DFT results

PET-MAD-S 1.6 (machine-learned potential) gives SnSi3 (space group Fmm2) (+2% uniaxial strain along [001]) an average volume per atom of 25.0 Å3/atom.

GW (G0W0@PBEsol) gives YAlO3 (space group R-3c) (at 2 GPa) a calculated smallest direct gap of 7.303 eV.

GGA-PBE predicts that TiTaRu2 (space group Pmma) has a unit-cell parameter a of 4.437 Å, a b lattice parameter of 3.087 Å, a c-axis lattice parameter of 8.927 Å, a mass density of 11.71 g cm⁻³ and an average nearest-neighbour interatomic distance of 2.661 Å.

GGA-PBEsol gives RuNbO4 (space group Cmmm) (+0.8% biaxial strain in the (100) plane) an electronic density of states near the Fermi level (within about 0.2 eV) of 0.666 states/eV per atom, a near-EF spin polarization of -12.94 %, a largest local spin magnetic moment μ_spin of 0.196 Bohr magnetons, an energy relative to the unstrained structure of 2.324 meV atom⁻¹ and an average in-plane stress (tensile positive) of 4.388 GPa.

PBE+D3(BJ) predicts that W2Ta2S3Se5 (space group P3m1) has an electronic density of states near the Fermi level (within about 0.4 eV) of 0.358 states/eV per atom.

LDA predicts that Ge2SiC (space group P3m1) has an average volume per atom of 15.6 Å3/atom.

PET-OMAD-S (machine-learned potential) gives VNbC2 (space group Imma) a Hill shear modulus of 155.0 GPa, a polycrystalline Young's modulus (Hill) of 393.6 GPa, a largest normal-mode wavenumber at the simulation cell's Brillouin-zone center of 776.7 cm⁻¹, a relative energy vs. R-3m ordering of 17.46 meV atom⁻¹, a ν_VRH of 0.270 and an isotropic aggregate VP of 8.382 km/s.

GGA-PBE predicts that WSe3 (space group P4/nmm) (remark: doubtful: it relaxed to a cell whose proportions differ from the given one's by over 8%) has a calculated bandgap of 0.19 eV.

SevenNet-l3i5 (machine-learned potential) gives Sn2Si3C4Ge (space group P3m1) (remark: doubtful: it includes the strain energy of another functional's geometry) an E_f of 0.18 eV/atom.

GGA-PBEsol predicts that CuInW2O8 (space group P2) (-2% uniaxial strain along [001]) has an energy relative to the unstrained structure of 2.836 meV atom⁻¹.

MACE-MPA-0 (machine-learned potential) gives Ti3MoAl8 (space group Imm2) (+1.5% biaxial strain in the (001) plane) an energy relative to the unstrained structure of 4.015 meV atom⁻¹ and an average in-plane stress (tensile positive) of 2.632 GPa.

PET-OMAD-S (machine-learned potential) gives CdBe3SSe3 (space group R3m) an average volume per atom of 18.7 Å3/atom.

PET-OMat-S (machine-learned potential) gives NbSiP (space group P4/nmm) a second-order elastic constant C44 of 86.46 GPa, a ν_VRH of 0.240, an isotropic aggregate VP of 7.608 km/s, a polycrystalline shear wave velocity of 4.449 km/s and a Debye temperature derived from elastic moduli of 591.2 K.

r²SCAN gives Nb3As (space group Pm-3n) (+3.38% shear strain between [001] and [110]) a calculated bandgap of 0.00 eV. Experiment gives unstrained Nb3As (Ti3P type, P42/n) a band gap of 0 eV (a metal, no gap).

SevenNet-l3i5 (machine-learned potential) gives Cd4HgTe5 (space group Imm2) (+1.5% uniaxial strain along [100]) an energy relative to the unstrained structure of 0.828 meV atom⁻¹ and a tension-positive uniaxial stress of 0.482 GPa.

r²SCAN predicts that calcite-type ScBO3 (space group R-3c) (on the lattice of InBO3) has an average nearest-neighbour interatomic distance of 1.543 Å and an average distance from the Sc site to its 6 nearest neighbors of 2.166 Å.

PET-OMat-S (machine-learned potential) gives ZrNbSiGe (space group Pmm2) a bulk modulus of 131 GPa.

PBE+D3(BJ) predicts that AlB7N8 (space group Fmm2) has an average volume per atom of 9.4 Å3/atom.

r2SCAN+SOC predicts that ThAu2 (space group P6/mmm) (at 6 GPa) has a calculated bandgap of 0.00 eV.

GGA-PBE gives NbMoV2O8 (space group Pmmm) (+0.8% biaxial strain in the (001) plane) a distance from Nb to its farthest first-shell neighbor of 2.002 Å and a strain perpendicular to the (001) plane of -0.366 %.

WC gives SnC (space group P6_3mc) (remark: doubtful: it includes the strain energy of another functional's geometry) an E_f of 0.81 eV/atom.

SevenNet-0 (machine-learned potential) predicts that Mn6SiSnC2 (space group P4/mmm) has an average volume per atom of 11.0 Å3/atom.

LDA predicts that GeBi2Sb2Te7 (space group P-3m1) (-1.5% uniaxial strain along [11-20]) has a calculated smallest direct gap of 0.183 eV.

PBE+U gives Li3V6O13 (space group C2/m) an E_f of -2.42 eV/atom.